## PtCu2Au7AlO2 (P3m1)
r2SCAN+rVV10 results
theoretical band gap E_g: 0.00 eV